Calculated properties

hexagonal La2O3 (space group P-3m1), vanadium (V, which isn't a vacancy) on La's site, net spin 1 μB at charge +1 and 2 μB at charge 0 by HISS (remark: the host also self-traps holes; from an extrapolated curve; such barriers missed their lab check, and real ones can be far lower) => classical capture barrier from the configuration-coordinate curves (hole capture at charge 0) 0.44 eV
a-InGaZnO$_4$, bare surface, band of the rock of CH3 bonded to Al (mixed with the Zn-O stretch of O bonded to Al and three Zn; Al-C stretch of CH3 bonded to Al; the 4th highest in wavenumber of 4 such; one mode per cell) at the reacting site before the step AlMe2* → AlMe* + Me* (earlier: AlMe3 monomer dissociates at its bond to Me), cell area 1.2 nm² by rev-vdW-DF2 (remark: such values missed their lab check in r2SCAN+rVV10; one small patch, and a learned potential made the glass) => harmonic wavenumber 566 cm-1
substitutional Rh on the Ni site 4.4 Å below the Ni-terminated δ-Ni$_2$Si(100) surface, shortest axis b, longest axis c by rev-vdW-DF2 => height of Rh above the clean surface's top atoms -4.35 Å, displacement of Rh from the lattice site 0.07 Å, distance from Rh to the nearest Si 2.38 Å, distance from Rh to the nearest Ni 2.61 Å, Bader charge of Rh -0.66 e, largest displacement of a host atom 0.16 Å
monoclinic ZrO2 (space group P21/c), C on O's site next to Sc on Zr's site, charge +1, spin 1, on the O site with 3 Zr at a mean 2.09 Å, about C1 symmetry, nucleus: O with 3 Zr at 2.04 to 2.13 Å, 2.74 Å from the atom with the most spin by r2SCAN on HSE06 geometries (remark: in a test radical the isotropic part was over 25% off the all-electron value) => isotropic ¹⁷O hyperfine coupling a -9.38 MHz, axial ¹⁷O hyperfine coupling b (A∥ = a + 2b) -3.60 MHz
4H-SiC (space group P6$_3$mc), complex of a silicon monovacancy and hydrogen at an interstitial site (V$_{\mathrm{Si}}$–H$_{\mathrm{i}}$), at a hexagonal (h) Si lattice site, total spin moment 2 μB in the -1 charge state and 1 μB in the -2 charge state, a metastable rather than ground state in the -2 charge state by HISS + one-dimensional multiphonon theory with HSE06 coupling (remark: the spin is unsure; the carrier changes its orbital on the way; from an extrapolated curve; such values missed their lab check badly, and real capture can be far faster) => direct multiphonon capture cross-section at 300 K (electron capture at charge -1) 8.6e-19 cm²
reaction of HF with SiF$_3$–OSiH$_3$ (model compound for SiO$_2$) that cleaves the Si–O linkage in aqueous solution, no explicit water beyond the model, etchant concentration 1 mol·L⁻¹, associative mechanism by ωB97M-V/SMD//B3LYP-D4 (remark: this method missed its lab check; the change with temperature is unreliable) => Gibbs energy barrier at 80 °C (largest rise from the reactants or any minimum reached first) 108.6 kJ/mol, log10 of the Eyring rate per bond in s⁻¹ (80 °C, 1 mol/L of etchant) -3.2
aqueous [RuBr(H2O)5]⁺, octahedral, singlet by ωB97M-V/SMD//B3LYP-D4 with no outer waters => Wiberg bond order from Ru to Br 0.48, lowest Wiberg bond order from Ru to water 0.25, highest Wiberg bond order from Ru to water 0.29
non-crystalline In–Ga–Zn oxide with [In]:[Ga]:[Zn] = 3:2:1, O vacancy holding one H (charge 0; as H on metal; the missing O was bonded to 1 In, 1 Ga and 2 Zn; nearest metals Zn at 1.9 Å, Ga at 1.9 Å, Zn at 2.4 Å, In at 2.4 Å and Ga at 2.6 Å) by DFT-HSE06 (remark: not checked against measurements; a learned potential made the glass) => energy relative to the mean of the two neighbouring charge states (positive if this form is never stable) 0.94 eV
water attack on the SiN_x model cluster SiF$_3$-N(SiH$_3$)$_2$ in the aqueous phase with rupture of the Si–N bond, no explicit water beyond the model, etchant concentration 1 mol·L⁻¹, secondary associative path (not the lowest found) by DLPNO-CCSD(T)/CBS//B3LYP-D4 plus ωB97M-V/SMD solvation (remark: this method missed its lab check; ωB97M-V's Si-N barriers are far below those from measured etch rates) => Gibbs energy barrier at 25 °C (largest rise from the reactants or any minimum reached first) 125.1 kJ/mol
a 5-atom Mn cluster on Pt(111), lowest flat-lying form by r2SCAN+rVV10 => shortest Mn-Mn distance within the cluster 2.88 Å, shortest distance to a surface Pt atom 2.49 Å, net Bader charge on the cluster 3.28 e, net Hirshfeld spin moment on the cluster 4.9 μB, adhesion energy against the free cluster frozen in this shape (positive if bound) 16.53 eV
clean InAs(111)B(2×2) slab, reaction Si2H6(g) → SiH3* + SiH3* (dissociative adsorption) at two atoms of one trimer (bare As and bare As), 1.92 nm² surface cell by rev-vdW-DF2//r2SCAN+rVV10 (remark: not checked against measurements) => adsorption energy before reaction (negative if bound) -0.36 eV, reaction energy (from the separated reactants to the product) -0.44 eV
bare (111)-oriented rhodium surface, Si atom (in C4H10NSi; bonded to N, and to 3 Rh of the surface) of reacted SiH3(NEt2) (split into C4H10NSi (on Rh) and 3 × H (on Rh)), 1.01 nm⁻² coverage by PBEsol ΔSCF on r2SCAN+rVV10 geometries (remark: its lab check passed, but had no case like this; other products may be lower) => core-level Si 2p3/2 binding energy (from the Fermi level, calibrated to one measured line) 99.48 eV
Pca2₁ Hf$_{0.5}$Zr$_{0.5}$O$_2$ with 3.12% Al on cation sites and 1.56% H on anion sites, 0 GPa, one Zr$_{16}$Hf$_{15}$AlO$_{63}$H quasirandom supercell, spatially uniform +P to −P switching, tetragonal pathway by DFT-r2SCAN (remark: not checked against measurements) => switching barrier 50.1 meV per formula unit, energy of the reversed state relative to the start, with the dopants left in place 14.3 meV per formula unit, spontaneous polarization (half the charge switched along c) 49.6 μC/cm²
the reaction Ru(cymene)(chd)* → Ru(cyclo[CH2CHCHCHCHCH])(cymene)* + H* on Ru(0001) precovered with 5.7 CO per nm², 1.59 nm² cell, chd: 1,3-cyclohexadiene, cymene: p-cymene by harmonic transition-state theory on r2SCAN+rVV10//rev-vdW-DF2 (remark: the same calculation in rev-vdW-DF2 missed its lab check on clean surfaces' barriers; may be too fast, as any rise to the separated fragments isn't counted) => log10 of the forward rate constant in s⁻¹ (200 °C) 5.9, log10 of the forward rate constant in s⁻¹ (300 °C) 7.2, log10 of the forward rate constant in s⁻¹ (400 °C) 8.2
adsorbed AlI$_3$ on the mixed Al/Ni-terminated (110) surface of NiAl with an ethylcyclopentadienyl (EtCp) precoverage of 3.0 per nm², surface cell area 1.64 nm² by optB88-vdW//rev-vdW-DF2 (remark: the same calculation in rev-vdW-DF2 missed its lab check on clean surfaces; an adsorbed state may be short-lived; it may split as it lands; the clean surface's cell may differ in width; it binds differently on the clean surface) => change in adsorption energy from the clean surface (positive if weaker) 0.13 eV
gas-phase proton-transfer reaction Si(OCH$_3$)$_3$(OH) + H$_2$O → Si(OCH$_3$)$_2$(OH)$_2$ + CH$_3$OH by PBE0-D3(BJ)//ωB97X-D3(BJ) (remark: the same calculation in ωB97M-V missed its lab check on activation energies) => activation enthalpy at 298 K (from separated reactants, singlet path) 75.4 kJ/mol
BAs (space group F-43m), Ge on B's site at the B core of the 30° Shockley partial, Burgers vector 1/6⟨112⟩, line along ⟨110⟩, glide plane (111), core structure: glide set, with its core atoms paired along the line, one defect per 13.5 Å of line by DFT-r2SCAN => distance from Ge to its nearest atom (in the bulk, charge +1) 2.32 Å, Löwdin charge of Ge (in the bulk, charge +1) 0.14 e
amorphous In-Ga-Zn oxide (In:Ga:Zn = 2:3:1), O atom (bonded to 2 In and 1 Zn at 1.88 to 2.09 Å), defect-free, quenched sample 4 by r2SCAN with semicore states (remark: such values missed their lab check; a learned potential made the glass) => quadrupole coupling C_Q of ¹⁷O 6.00 MHz
reaction of the F⁻ anion with Sc(OH)F(H$_2$O)–OSc(OH)$_2$(H$_2$O) (model compound for Sc$_2$O$_3$) that cleaves the Sc–O linkage in water, extra explicit waters: 3, etchant: 1 M, path: new group binds to the metal first by r2SCAN-D4/SMD//B3LYP-D4 (remark: this method missed its lab check; the metal has fewer neighbors than in many solids, so may react far more easily than its film; the metal may hold too few waters; ωB97M-V's barriers on metals are below measured ones; forms with a further bridge, which can be much lower, were left out) => Gibbs energy barrier at 25 °C (largest rise from the reactants or any minimum reached first) 40.3 kJ/mol, log10 of the Eyring rate per bond in s⁻¹ (25 °C, 1 mol/L of etchant) 5.7
hydrogen interstitial (H_i) in amorphous In-W oxide with In:W = 14:1, number of atoms: 156, sample index: 4 by HISS + transition-state theory with r2SCAN prefactors (remark: a learned potential made the glass; the activation energy is too high, to judge by measurements on In-Ga-Zn oxides) => log10 of the defect's diffusivity in cm²/s (charge +1, at 100 °C) -16.6, log10 of the defect's diffusivity in cm²/s (charge +1, at 200 °C) -13.6, log10 of the defect's diffusivity in cm²/s (charge +1, at 300 °C) -11.6, log10 of the defect's diffusivity in cm²/s (charge +1, at 400 °C) -10.3
α-GaN, complex of a phosphorus dopant on a nitrogen site and hydrogen at an interstitial site (P$_{\mathrm{N}}$–H$_{\mathrm{i}}$), net magnetization 1 μB (q = 0), 0 μB (q = -1), metastable geometry for q = -1 by DFT-HSE06 (remark: one charge is never the lowest (negative U); such energies were too low in their lab check) => vertical photoionization energy (electron release from charge -1) 1.85 eV, vertical emission energy if radiative (hole capture at charge -1) 1.36 eV
(111) CdF$_2$, reaction Cd(CO)2* + 2 F* → Cd vacancy + CdF2(CO)2(g) at a top Cd atom (originally bonded to 7 F), 1.50 nm² surface cell by RPBE//r2SCAN+rVV10 (remark: not checked against measurements; a state may be metastable) => desorption energy of the etch product 0.30 eV
diamond-cubic Ge, substitutional tellurium impurity (Te$_{\mathrm{Ge}}$), charge state 0, 1×10²⁰ defects per cm³ by HSE06 (partly with r2SCAN force constants) + T-matrix and Boltzmann transport (remark: the same calculation in r2SCAN missed its lab check; from a small supercell, whose images affect the defect strongly; the force constants are rough) => lattice thermal conductivity at 200 K 54.7 W/(m K), lattice thermal conductivity at 400 K 31.3 W/(m K), lattice thermal conductivity at 600 K 22.1 W/(m K)
cubic GaAs (space group F$\bar{4}$3m), interstitial Li at the As core of the 90° Shockley partial, Burgers vector 1/6⟨112⟩, line along ⟨110⟩, glide plane (111), core structure: glide set, with the double-period reconstruction, one defect per 16.0 Å of line by DFT-r2SCAN (remark: this method missed its lab check in Si; the core shifts or is rebuilt, so it depends on the defects' spacing; includes the potential of a charged line, which depends on the cell) => binding energy to the dislocation (positive if they attract, Fermi level at mid-gap, charge -3 at the core and +1 in the bulk) 0.48 eV, binding energy to the dislocation (positive if they attract, charge +1) -0.05 eV